First-principles data

At the r2SCAN+rVV10//rev-vdW-DF2 level, Mo(CH2CHCHCH2)(CH2CHCCH2) adsorbed on Mo(110) precovered with 8.0 O per nm² (1.12 nm² cell) (remark: the same calculation in rev-vdW-DF2 missed its lab check on clean surfaces; the layer rearranges into a higher form than its reference, and a lower one may exist; it binds differently on the clean surface) shows an E<sub>ads</sub> − E<sub>ads</sub>(clean surface), positive if weaker of 2.27 eV.

At the rev-vdW-DF2 level, CH<sub>3</sub> on the cymene-covered Ru(10-15) surface (0.6 cymene nm⁻²) (1.69 nm² cell, cymene: p-cymene) (remark: this method missed its lab check on clean surfaces; the search may have missed a lower arrangement of the layer; the clean surface's cell may differ in width) shows an E<sub>ads</sub> − E<sub>ads</sub>(clean surface), positive if weaker of 0.02 eV.